{"formula": "elemental silver", "sg": "Fm-3m", "case": "niobium replacing silver at the pure edge (1/2)⟨110⟩ dislocation, b = 1/2⟨110⟩, ξ ∥ ⟨112⟩, (111) glide plane, defect repeated periodically every 9.9 Å along the line", "xc": "GGA-PBEsol", "Nb nearest-neighbour distance at the dislocation core [Å]": 2.80, "q_Löwdin(Nb) at the dislocation core [e]": -0.27, "separation between the most favourable binding site and the centre of the dislocation core [Å]": 5.6, "excess Voronoi volume of its most stable site in the clean dislocation core [%]": -1.2}